{"compound": "PoI", "space_group": "C2/m", "method": "r2SCAN+rVV10", "closest Po–I contact distance [Å]": 2.89, "Po–Po nearest-neighbor distance [Å]": 3.08}
{"compound": "ZrCu₅Al₇", "space_group": "Imm2", "method": "r²SCAN", "closest Cu–Al contact distance [Å]": 2.46, "Cu–Cu nearest-neighbor distance [Å]": 2.51, "closest Zr–Al contact distance [Å]": 2.93}
{"compound": "YPtZn₁₁", "space_group": "C2/m", "method": "r²SCAN", "Zn–Zn nearest-neighbor distance [Å]": 2.55, "closest Pt–Zn contact distance [Å]": 2.56, "closest Y–Zn contact distance [Å]": 3.12}
{"compound": "Sr₂As₆O₁₁", "space_group": "P1", "method": "r²SCAN", "closest As–O contact distance [Å]": 1.67, "closest Sr–O contact distance [Å]": 2.51}
{"compound": "CuZnPdO₄", "space_group": "Imma", "method": "r2SCAN+U", "closest Cu–O contact distance [Å]": 1.97, "closest Zn–O contact distance [Å]": 1.97, "closest Pd–O contact distance [Å]": 2.01}
{"compound": "Ta₄Nb₃", "space_group": "R3̄m", "method": "r²SCAN", "Ta–Ta nearest-neighbor distance [Å]": 2.84, "closest Ta–Nb contact distance [Å]": 2.85, "Nb–Nb nearest-neighbor distance [Å]": 2.86}
{"compound": "Ba₄AuIn₃", "space_group": "P4/mmm", "method": "r²SCAN", "closest Ba–Au contact distance [Å]": 3.53, "closest Ba–In contact distance [Å]": 3.65}
{"compound": "AgW6Te6", "space_group": "C2/m", "method": "r2SCAN+rVV10", "W–W nearest-neighbor distance [Å]": 2.64, "closest W–Te contact distance [Å]": 2.83, "closest Ag–Te contact distance [Å]": 2.89}
{"compound": "C14H8BrFe2NO6S2", "space_group": "P-1", "method": "r2SCAN+rVV10", "closest C–Br contact distance [Å]": 1.90}
{"compound": "BaSr3Ca2Mo2O12", "space_group": "R3m", "method": "r²SCAN", "closest Mo–O contact distance [Å]": 1.90, "closest Ca–O contact distance [Å]": 2.21, "closest Sr–O contact distance [Å]": 2.72, "closest Ba–O contact distance [Å]": 2.92}
{"compound": "La2IrGa12", "space_group": "P4/nbm", "method": "r²SCAN", "Ga–Ga nearest-neighbor distance [Å]": 2.46, "closest Ir–Ga contact distance [Å]": 2.54, "closest La–Ga contact distance [Å]": 3.19}
{"compound": "RbCu₂Sc₃Te₆", "space_group": "C2/m", "method": "r2SCAN+rVV10", "Cu–Cu nearest-neighbor distance [Å]": 2.58, "closest Cu–Te contact distance [Å]": 2.59, "closest Cu–Sc contact distance [Å]": 2.80, "closest Sc–Te contact distance [Å]": 2.89, "closest Rb–Te contact distance [Å]": 3.81}
{"compound": "K₃AgTe₄", "space_group": "Immm", "method": "r2SCAN+rVV10", "closest Ag–Te contact distance [Å]": 2.75, "closest K–Te contact distance [Å]": 3.47}
{"compound": "Ca6Rh2N", "space_group": "P21/c", "method": "r²SCAN", "closest Ca–N contact distance [Å]": 2.38, "closest Ca–Rh contact distance [Å]": 2.82}
{"compound": "Pr₂Sc₃Si₄", "space_group": "Pnma", "method": "r²SCAN", "Si–Si nearest-neighbor distance [Å]": 2.52, "closest Sc–Si contact distance [Å]": 2.76, "closest Pr–Si contact distance [Å]": 3.03}
{"compound": "Pd8Zn2In", "space_group": "Immm", "method": "r²SCAN", "closest Pd–Zn contact distance [Å]": 2.57, "Pd–Pd nearest-neighbor distance [Å]": 2.67, "closest Pd–In contact distance [Å]": 2.73}